Calculated properties

Calculations on hexagonal InLaPd (space group P-62m) with r2SCAN yield an elastic compliance sum S$_{11}$ + S$_{12}$ at 0 K of 16.2 1/TPa, an elastic compliance S$_{13}$ at 0 K of -11.2 1/TPa and an elastic compliance S$_{33}$ at 0 K of 25.1 1/TPa.

Calculations on Cd2TeSe (space group P-4m2) with r2SCAN+rVV10 yield an elastic compliance sum S$_{11}$ + S$_{12}$ at 0 K of 25.5 1/TPa, an elastic compliance S$_{13}$ at 0 K of -18.8 1/TPa and an elastic compliance S$_{33}$ at 0 K of 45.3 1/TPa.

Calculations on tetragonal AgAlCd$_{2}$S$_{4}$ (space group I-42m) with r2SCAN yield an elastic compliance sum S$_{11}$ + S$_{12}$ at 0 K of 19.4 1/TPa, an elastic compliance S$_{13}$ at 0 K of -14.6 1/TPa and an elastic compliance S$_{33}$ at 0 K of 35.6 1/TPa.

Calculations on tetragonal BeP$_{2}$Sn (space group I-42d) with r2SCAN yield an elastic compliance sum S$_{11}$ + S$_{12}$ at 0 K of 6.93 1/TPa, an elastic compliance S$_{13}$ at 0 K of -2.65 1/TPa and an elastic compliance S$_{33}$ at 0 K of 9.69 1/TPa.

With r2SCAN, we obtain for hexagonal BSn$_{3}$Zr$_{5}$ (space group P6$_{3}$/mcm) an elastic compliance sum S$_{11}$ + S$_{12}$ at 0 K of 3.76 1/TPa, an elastic compliance S$_{13}$ at 0 K of -1.06 1/TPa and an elastic compliance S$_{33}$ at 0 K of 5.43 1/TPa.

With r2SCAN, we obtain for B33 HfPt (space group Cmcm) an elastic compliance S$_{11}$ at 0 K of 8.12 1/TPa, an elastic compliance S$_{22}$ at 0 K of 4.40 1/TPa, an elastic compliance S$_{33}$ at 0 K of 6.64 1/TPa, an elastic compliance S$_{12}$ at 0 K of -1.07 1/TPa, an elastic compliance S$_{13}$ at 0 K of -4.11 1/TPa and an elastic compliance S$_{23}$ at 0 K of -1.69 1/TPa.

With r2SCAN, we obtain for LiNbO3-type lithium tantalate an elastic compliance sum S$_{11}$ + S$_{12}$ at 0 K of 4.26 1/TPa, an elastic compliance S$_{13}$ at 0 K of -1.23 1/TPa and an elastic compliance S$_{33}$ at 0 K of 4.32 1/TPa.

With r2SCAN, we obtain for alpha-iron disilicide an elastic compliance sum S$_{11}$ + S$_{12}$ at 0 K of 2.77 1/TPa, an elastic compliance S$_{13}$ at 0 K of -0.62 1/TPa and an elastic compliance S$_{33}$ at 0 K of 2.37 1/TPa.